First-principles data

crystal; symmetry; case; functional; remark; result
tetragonal ruthenium dioxide; P42/mnm; F in an interstitial position (F_i), additional low-energy F_i geometry, neighbors Ru ×1 and O ×6, nearest perfect-crystal O site 1.47 Å away; PBEsol on rescaled r2SCAN geometries; "not checked against measurements; run without spin, though r2SCAN would give the crystal moments"; E − E_ref (no ZPE, ref. = most stable site in r2SCAN, with F adjacent to 3 Ru + 4 O and host O moved off-lattice) 0.13 eV
tetragonal tungsten disilicide; I4/mmm; C in an interstitial position (C_i), alternative low-energy configuration, C coordinated to 2 W and 4 Si, 1.61 Å from the closest W site of the defect-free lattice; r²SCAN; not checked against measurements; ΔE without ZPE vs. the lowest-energy r2SCAN site (C next to 3 Si and 2 W) 0.02 eV
tetragonal TiAlN2; I41/amd; P in an interstitial position (P_i), another low-energy site, P kicks out an N and takes its site, P next to 3 Al, 3 Ti and 2 N, host N displaced off lattice sites, 0.08 Å from the nearest ideal N site; r2SCAN+rVV10 on rescaled r2SCAN geometries; "not checked against measurements; the small cell strains the interstitial, raising its energy"; energy above the r2SCAN-preferred site, which has P next to 3 Al, 3 Ti and 2 N with host N pushed off the lattice sites, without zero-point energy 0.11 eV
cubic nickel disilicide; Fm-3m; H in an interstitial position (H_i), another low-energy configuration, H with 1 neighboring Ni, 1.57 Å from the closest Ni site of the perfect crystal; PBEsol on rescaled r2SCAN geometries; not checked against measurements; ΔE without ZPE vs. the lowest-energy r2SCAN site (H next to 8 Si and 6 Ni) 0.25 eV
Ni3Si; Pm-3m; interstitial I, another low site, I takes a site of Si and pushes that atom out, I next to 12 Ni, host Si/Ni displaced off the lattice sites, 0.02 Å from the nearest ideal Si site; r2SCAN+rVV10 on rescaled r2SCAN geometries; "not checked against measurements; the lowest interstitial has a host atom off its site, which may take a high barrier to reach; the whole cell distorts with the interstitial, so it may depend much on the cell's size; the small cell strains the interstitial, raising its energy"; energy relative to the lowest-energy r2SCAN site, with I beside 12 Ni neighbors and host Ni/Si displaced from lattice sites, ZPE excluded 0.08 eV